## single oxygen vacancy near the interface between (100)-oriented orthorhombic HfO2 and the amorphous Al2O3 beneath it, depth 5.9 Å in o-HfO2 (from interface 1), 3-fold Hf-coordinated site
HSE06 results
remark: one site in one model; a metastable level; this method missed its lab check
(+1/0) charge transition level above the VBM of orthorhombic HfO2: 4.15 eV
E_C − ε(+1/0) for orthorhombic HfO2: 1.88 eV
thermodynamic transition level ε(+1/0) relative to the valence band maximum of amorphous Al2O3: 3.88 eV
E_C − E_t (+1/0, a-Al2O3): 1.56 eV
(0/-1) charge transition level above the VBM of orthorhombic HfO2: 5.31 eV
E_C − ε(0/-1) for orthorhombic HfO2: 0.72 eV